When an O atom (in CO2; bonded to C, and to Si of the surface) of reacted CO2 (inserted into a surface Si-Si bond) on Si(100)-(2×1), with one NH2 and one H on each dimer, and every NH2 on the same side of the row (coverage 0.85 per nm²) is calculated with PBEsol ΔSCF on r2SCAN+rVV10 geometries (remark: other products may be lower), the O 1s core ionization energy (relative to the vacuum level of the surface with no adsorbate, calibrated using one experimental peak) is 536.28 eV.

When an O atom (in OH; bonded to H, and to Ga of the surface; accepting an H bond from O) of reacted H2O2 (split into OH (on As) and OH (on Ga)) on In0.5Ga0.5As(110) (clean surface) (areal coverage of 0.69 per square nanometer) is calculated with r2SCAN ΔSCF on r2SCAN+rVV10 geometries (remark: its lab check passed, but had no case like this; the alloy is an ordered stand-in; other products may be lower), the O 1s core ionization energy (relative to the vacuum level of the surface with no adsorbate, calibrated using one experimental peak) is 535.65 eV.